* Ba2YGaTe5(010) surface in Cmc21: r2SCAN meta-GGA ionization potential 5.01 eV